When an O atom (bonded to 2 Ga and 1 Zn; 3.23 Å from the defect) at interstitial H (charge +1; as a hydroxyl; nearest metals Ga at 2.4 Å, Ga at 2.6 Å, Zn at 2.6 Å, Ga at 2.6 Å and Zn at 3.2 Å) in amorphous Ga-Zn oxide (Ga:Zn = 2:1) is calculated with DFT-r2SCAN (remark: not checked against measurements; a learned potential made the glass; without the cell's charged background, about 0.2 eV higher per unit of positive charge; with the core hole its sign may differ), the initial-state oxygen 1s core-electron binding energy minus its mean value in the film without defects is 0.26 eV and the O 1s binding energy shift without final-state effects, relative to the same atom in the absence of the defect is 0.08 eV.
We ran DFT-r2SCAN on an O atom (bonded to 3 Ga; 2.61 Å from the defect) at an O vacancy holding one H (charge -1; as H on metal; the missing O was bonded to 1 Ga and 2 Zn; nearest metals Zn at 1.5 Å, Ga at 1.6 Å, Zn at 1.9 Å, Ga at 3.2 Å and Zn at 3.2 Å) in a-GaZnO (Ga:Zn = 1:2) (remark: not checked against measurements; a learned potential made the glass; metals trap two of the electrons, and in HSE06 such forms are almost never as stable as charge +1; without the cell's charged background, about 0.2 eV higher per unit of positive charge; with the core hole its sign may differ) and found that its initial-state oxygen 1s core-electron binding energy minus its mean value in the film without defects is 0.17 eV and its O 1s binding energy shift without final-state effects, relative to the same atom in the absence of the defect is -0.17 eV.
When an O atom (bonded to 2 Ga and 1 Zn; 3.59 Å from the defect) at interstitial H (charge -1; as a hydroxyl; nearest metals Ga at 2.3 Å, Zn at 2.6 Å, Ga at 2.6 Å, In at 2.8 Å and Zn at 2.9 Å) in amorphous In-Ga-Zn oxide (In:Ga:Zn = 1:4:1) is calculated with DFT-r2SCAN (remark: not checked against measurements; a learned potential made the glass; metals trap two of the electrons, and in HSE06 such forms are almost never as stable as charge +1; includes a lasting rearrangement of the glass; without the cell's charged background, about 0.2 eV higher per unit of positive charge; with the core hole its sign may differ), the initial-state oxygen 1s core-electron binding energy minus its mean value in the film without defects is -0.06 eV and the O 1s binding energy shift without final-state effects, relative to the same atom in the absence of the defect is -0.03 eV.
We ran DFT-r2SCAN on an O atom (bonded to 3 Ga; 2.05 Å from the defect) at an O vacancy holding two H (charge 0; as two H on metals; the missing O was bonded to 3 Ga; nearest metals Ga at 1.7 Å, Ga at 1.9 Å, Ga at 2.1 Å, Zn at 2.9 Å and Ga at 3.0 Å) in a-GaZnO (Ga:Zn = 5:1) (remark: not checked against measurements; a learned potential made the glass; with the core hole its sign may differ) and found that its initial-state oxygen 1s core-electron binding energy minus its mean value in the film without defects is -0.32 eV and its O 1s binding energy shift without final-state effects, relative to the same atom in the absence of the defect is 0.17 eV.
When an O atom (neighbours Ga at 1.75 Å (which has 3 O), Ga at 1.81 Å (4 O); 2.66 Å from the defect) at an O vacancy (charge +2; the missing O was bonded to 3 Ga; nearest metals Ga at 2.4 Å, Ga at 2.5 Å, Ga at 2.7 Å, Ga at 3.1 Å and Ga at 3.7 Å) in amorphous form of Ga₂O₃ is calculated with DFT-r2SCAN (remark: not checked against measurements; a learned potential made the glass; includes a lasting rearrangement of the glass; without the cell's charged background, about 0.2 eV higher per unit of positive charge; with the core hole its sign may differ), the initial-state oxygen 1s core-electron binding energy minus its mean value in the film without defects is -0.54 eV and the O 1s binding energy shift without final-state effects, relative to the same atom in the absence of the defect is -0.87 eV.
When an O atom (bonded to 2 In and 2 Ga; 3.38 Å from the defect) at an O vacancy (charge 0; the missing O was bonded to 2 In and 1 Zn; nearest metals In at 1.9 Å, Zn at 2.3 Å, Zn at 2.6 Å, In at 2.7 Å and Zn at 3.2 Å) in amorphous oxide with a metal composition of In:Ga:Zn = 2:1:2 is calculated with DFT-r2SCAN (remark: not checked against measurements; a learned potential made the glass; it may ionize in a larger cell; with the core hole its sign may differ), the initial-state oxygen 1s core-electron binding energy minus its mean value in the film without defects is 0.54 eV and the O 1s binding energy shift without final-state effects, relative to the same atom in the absence of the defect is -0.25 eV.
When an O atom (bonded to 4 In; 2.56 Å from the defect) at interstitial H (charge +1; as a hydroxyl; nearest metals In at 2.5 Å, In at 2.7 Å, In at 2.7 Å, In at 2.8 Å and In at 2.9 Å) in a-InGaO (In:Ga = 2:1) is calculated with DFT-r2SCAN (remark: not checked against measurements; a learned potential made the glass; without the cell's charged background, about 0.2 eV higher per unit of positive charge; with the core hole its sign may differ), the initial-state oxygen 1s core-electron binding energy minus its mean value in the film without defects is 0.48 eV and the O 1s binding energy shift without final-state effects, relative to the same atom in the absence of the defect is 0.27 eV.
We ran DFT-r2SCAN on an O atom (bonded to 1 In and 3 Zn; 3.59 Å from the defect) at two interstitial H from a split H2 (charge 0; as one H on metal and a hydroxyl; the metals nearest to either H are Zn at 1.7 Å, Zn at 1.7 Å, Zn at 2.3 Å, Zn at 2.4 Å and Zn at 2.6 Å) in amorphous In-Zn oxide (In:Zn = 1:5) (remark: not checked against measurements; a learned potential made the glass; with the core hole its sign may differ) and found that its initial-state oxygen 1s core-electron binding energy minus its mean value in the film without defects is 0.03 eV and its O 1s binding energy shift without final-state effects, relative to the same atom in the absence of the defect is 0.07 eV.